According to HSE06, the (110) surface of RuPdGa2 (P4/mmm) (4.3 Å film) (remark: doubtful) has a density of states within about 0.2 eV of the Fermi level of 0.570 states/eV per atom.
At the r2SCAN level, the (11-20) As2 Ba1 Hf1 surface (R-3m) (10.0 Å thin film) shows a density of states within about 0.2 eV of the Fermi level of 0.151 states/eV per atom.
At the PBEsol+SOC level, the (110) surface of Rh4Co (I4/m) (4.2 Å film) shows a density of states within about 0.2 eV of the Fermi level of 2.113 states/eV per atom, a largest spin moment on one atom of 1.960 μB and a largest orbital moment on one atom, in size of 0.077 μB.
At the LDA+SOC level, a sheet of TaSe2 (R-3m) (2 layers) shows a density of states within about 0.2 eV of the Fermi level of 0.601 states/eV per atom.
According to vdW-DF2, the (100) Nb2 Pd1 Si2 surface (P4/mbm) (19.1 Å thin film) has a density of states within about 0.2 eV of the Fermi level of 0.740 states/eV per atom.
At the PBEsol level, the (0001) Cu2 Ir1 surface (P-3m1) (12.6 Å thin film) shows a density of states within about 0.2 eV of the Fermi level of 0.728 states/eV per atom.
At the HSE06 level, the (001) Al surface (P4_132) (6.9 Å thin film) shows a density of states within about 0.2 eV of the Fermi level of 0.383 states/eV per atom.
At the PBEsol level, SnSeTe (C2/m) shows a density of states within about 0.2 eV of the Fermi level of 0.442 states/eV per atom.